First-principles data

At the DFT (PBEsol) level, LaCuAuGe2 (#119) shows a lowest zone-centre optic mode frequency (negative when imaginary) of 26.09 cm-1, a ρab (phonon-limited, 300 K) of 23.77 μΩ-cm, a c-axis ρe-ph at 300 K of 21.84 μΩ-cm, an e-ph coupling constant of 0.423 and an electronic MFP λe (T = 300 K) of 8.591 nm.

According to DFT (PBEsol), AgPS (Pnma) (-2.4% biaxial strain in the (001) plane) has a calculated bandgap of 0.0 eV.

According to DFT (PBEsol), YAuZn2Ga (#119) has a compression modulus of 98 GPa.

According to DFT (r2SCAN), AgPbTeF (#129) (at a pressure of 6 GPa) has a static dielectric constant ε0 of 40.

At the PBE0 level, AgCd2InS4 (#121) (at a pressure of 3 GPa) shows a calculated Eg^dir of 2.504 eV.

At the DFT (PBEsol) level, CuZn2Al (I-4m2) shows an ab-plane ρ × λ of 6.755 10⁻¹⁶ Ω m² and a (ρλ)_c of 7.506 10⁻¹⁶ Ω m².

According to DFT (r2SCAN), TaIrGe (#216) (+0.8% (110) biaxial strain) has an atomic volume of 18 A^3/atom.

At the DFT (r2SCAN) level, Ga2Al2N3As (Cmm2) shows a crystallographic density Dx of 4.804 g/cm3, an avg. NN distance rNN of 2.011 Å, an a-axis lattice constant of 6.674 Å, a b of 6.792 Å, a unit-cell parameter c of 4.733 Å and an avg. NN distance at the As site (4 neighbors) of 2.264 Å.

According to PET-OMat-S (machine-learned potential), CaSc2Pt3 (#123) has a Hill-averaged shear modulus GH of 33.41 GPa, a Young's modulus (Voigt–Reuss–Hill average) of 89.89 GPa, a single-crystal elastic constant C11 of 127.5 GPa, a single-crystal elastic constant C12 of 85.06 GPa, a single-crystal elastic constant C13 of 76.39 GPa and a single-crystal elastic constant C33 of 141.8 GPa.

According to hybrid DFT (HSE06), lead(II) titanate (#160) (in the unit cell of PbHfO3) has a calculated bandgap of 3.9 eV.

At the DFT (PBEsol) level, TiCuAl4 (#65) (remark: without LO-TO splitting) shows a highest phonon wavenumber at q = 0 (without LO–TO splitting) of 400 cm-1.

At the hybrid DFT (HSE06) level, Fe2SiGe (#123) shows a lowest zone-centre optic mode frequency (negative when imaginary) of 198.4 cm-1.

According to DFT (r2SCAN), hcp elemental cadmium (remark: doubtful) has a D(E) averaged from about 0.2 eV below to about 0.2 eV above EF of 0.214 states/eV per atom and a Fermi velocity averaged over the Fermi surface of 13.77 10⁵ m/s.

At the HSEsol+SOC level, Ba3Sc2ZrO9 (#164) shows an atomic volume of 14 A^3/atom.

At the DFT (r2SCAN) level, MgTi5 (P-6m2) (at 5 GPa) (remark: without LO-TO splitting) shows a highest phonon wavenumber at q = 0 (without LO–TO splitting) of 300 cm-1.

According to hybrid DFT (HSE06), Ag2CdSiSe3Te (#8) has a calculated Eg^dir of 1.251 eV.

At the BEEF-vdW level, 2H-niobium(IV) sulfide shows a lowest zone-centre optic mode frequency (negative when imaginary) of 18.78 cm-1.

According to EAM (force field), TiPtAuAg (#119) has a lowest zone-centre optic mode frequency (negative when imaginary) of 97.10 cm-1.

According to DFT (PBEsol), Zn2Hg2STe3 (#160) has an atomic volume of 29 A^3/atom.

At the DFT (PBEsol) level, Sc3AlN4 (Cmmm) (remark: without LO-TO splitting) shows a highest phonon wavenumber at q = 0 (without LO–TO splitting) of 692 cm-1.

At the DFT (r2SCAN) level, ScAsS (#129) shows an a-axis lattice constant of 3.675 Å, a unit-cell parameter c of 8.077 Å, a crystallographic density Dx of 4.626 g/cm3 and an avg. NN distance rNN of 2.651 Å.

According to DFT (PBEsol), AgAlS2 (R-3m) has a lowest zone-centre optic mode frequency (negative when imaginary) of 67.38 cm-1.

According to revTPSS, ZrMoS2SeTe (#1) has a D(E) averaged from about 0.4 eV below to about 0.4 eV above EF of 0.595 states/eV per atom.

At the r²SCAN+rVV10 level, GeBi2Te4 (R-3m) (-3.6% uniaxial strain along [1-100], other dimensions held) shows an avg. NN distance rNN of 2.979 Å, a shortest Te–neighbor distance in the first coordination shell of 2.937 Å and a distance from Te to its farthest first-shell neighbor of 3.243 Å.